compound; case; functional; remark; thermodynamically stable charge state over the entire 4H-SiC band gap [e]
interstitial oxygen near the 4H-SiC(0001)/Al2O3 interface; 4.6 Å into the amorphous Al2O3 from interface 2, the C face, (000-1), of 4H-SiC against Al2O3, bonded to 3 Al at charge -2; HISS; "one site in one model; shallow levels aren't counted"; -2
O vacancy with added S near the interface of SiO2 on the polar faces of 4H-SiC; 0.9 Å into the amorphous SiO2 from interface 1, the Si face, (0001), of 4H-SiC against SiO2; HSE06 hybrid DFT; "one site in one model; shallow levels aren't counted"; 0.00